Simulation summary

| Compound | Symmetry | System | Method | Remark | Result |
|---|---|---|---|---|---|
| As2Se3 | R-3m | (0001) biaxial strain, ε = +2.4% | rev-vdW-DF2 | - | elastic strain energy 8.551 meV per atom; average in-plane stress (tensile positive) 2.410 GPa |
| TaLi7O6 | R3 | (0001) biaxial strain, ε = +2.4% | LDA | - | elastic strain energy 5.701 meV per atom; average in-plane stress (tensile positive) 4.118 GPa |
| InCu2LaO4 | P-3m1 | (0001) biaxial strain, ε = +1.5% | r2SCAN+rVV10 | - | elastic strain energy 3.416 meV per atom; average in-plane stress (tensile positive) 2.268 GPa |
| CuNiZrSi2 | I-4m2 | +2.4% axial strain along [100] at fixed cross-section | SevenNet-l3i5 (machine-learned potential) | - | elastic strain energy 5.026 meV per atom; applied uniaxial stress (σ > 0 for tension) 4.656 GPa |
| wurtzite CdTe | P63mc | +3% shear strain between [11-20] and [1-100] | GGA-PBEsol | - | elastic strain energy 1.262 meV per atom; shearing stress 0.384 GPa |
| FeSi-type RuSi | P213 | +1% axial strain along [110] at fixed cross-section | SOGGA11 | - | elastic strain energy 1.227 meV per atom; applied uniaxial stress (σ > 0 for tension) 3.134 GPa |
| SnSr2O2SeS | Cm | (100) biaxial strain, ε = -1% | r²SCAN | - | elastic strain energy 1.580 meV per atom; average in-plane stress (tensile positive) -1.240 GPa |
| In3Ga2As4Sb | R3m | +1% biaxial strain in the (0001) plane | r2SCAN+D3(BJ)-ATM | - | elastic strain energy 2.055 meV per atom; average in-plane stress (tensile positive) 1.193 GPa |
| Na2MgZrSe4 | P2/m | +1% biaxial strain in the (010) plane, other dimensions held | MACE-MPA-0 (machine-learned potential) | - | elastic strain energy 1.387 meV per atom; average in-plane stress (tensile positive) 0.914 GPa |
| VWTiC3 | P3m1 | (10-10) biaxial strain, ε = -0.5% | PET-OMAD-S (machine-learned potential) | - | elastic strain energy 0.792 meV per atom; average in-plane stress (tensile positive) -2.581 GPa |
| SeS | P1 | (010) biaxial strain, ε = +3% | PET-MAD-S 1.6+D3(BJ) (machine-learned potential) | doubtful: it relaxed to a cell whose proportions differ from the given one's by over 8% | elastic strain energy 6.917 meV per atom; average in-plane stress (tensile positive) 1.360 GPa |
| hcp Co | - | -2% uniaxial deformation along [1-100] | PET-OMat-S (machine-learned potential) | - | elastic strain energy 3.407 meV per atom; applied uniaxial stress (σ > 0 for tension) -5.052 GPa |